Calculated properties

PBEsol predicts that rock-salt TiN (space group Fm-3m) (+0.8% uniaxial strain along [111]) has a resistivity times mean free path, ρλ (in the basal plane) of 5.898 10⁻¹⁶ Ω m², a resistivity times mean free path, ρλ (along c) of 6.121 10⁻¹⁶ Ω m², an energy relative to the unstrained cell of 0.764 meV/atom and a uniaxial stress, positive in tension of 3.324 GPa.
PBEsol predicts that γ-titanium aluminide (+3% biaxial strain parallel to (001)) has a resistivity times mean free path, ρλ (in the basal plane) of 8.096 10⁻¹⁶ Ω m², a resistivity times mean free path, ρλ (along c) of 10.88 10⁻¹⁶ Ω m², an energy relative to the unstrained cell of 14.04 meV/atom and a mean in-plane stress, positive in tension of 4.245 GPa.
r2SCAN gives Ta2Ag (space group P-3m1) (on the lattice of Mo2Ag) a resistivity times mean free path, ρλ (in the basal plane) of 10.16 10⁻¹⁶ Ω m² and a resistivity times mean free path, ρλ (along c) of 4.661 10⁻¹⁶ Ω m².
PBEsol gives Ti2CN (space group #123) (cell parameters taken from Zr2CN) a resistivity times mean free path, ρλ (in the basal plane) of 10.93 10⁻¹⁶ Ω m² and a resistivity times mean free path, ρλ (along c) of 10.33 10⁻¹⁶ Ω m².
r2SCAN predicts that ZrGa3 (space group I4/mmm) (on the lattice of TiGa3) has a resistivity times mean free path, ρλ (in the basal plane) of 14.30 10⁻¹⁶ Ω m² and a resistivity times mean free path, ρλ (along c) of 15.28 10⁻¹⁶ Ω m².
PBE predicts that Ag2Au (space group R-3m) has a resistivity times mean free path, ρλ (in the basal plane) of 8.210 10⁻¹⁶ Ω m² and a resistivity times mean free path, ρλ (along c) of 11.12 10⁻¹⁶ Ω m².
PBEsol predicts that rock-salt lanthanum monosulfide (+1% biaxial strain parallel to (001)) has a resistivity times mean free path, ρλ (in the basal plane) of 11.28 10⁻¹⁶ Ω m², a resistivity times mean free path, ρλ (along c) of 10.69 10⁻¹⁶ Ω m², an energy relative to the unstrained cell of 3.574 meV/atom and a mean in-plane stress, positive in tension of 2.251 GPa.
PBEsol predicts that Nb2TiC3 (niobium titanium carbide) (space group #164) has a resistivity times mean free path, ρλ (in the basal plane) of 9.314 10⁻¹⁶ Ω m², a resistivity times mean free path, ρλ (along c) of 8.713 10⁻¹⁶ Ω m², a Poisson's ratio (Hill average) of 0.216, a longitudinal speed of sound in a polycrystal of 9.122 km/s, a transverse speed of sound in a polycrystal of 5.489 km/s and an elastic Debye temperature of 821.2 K.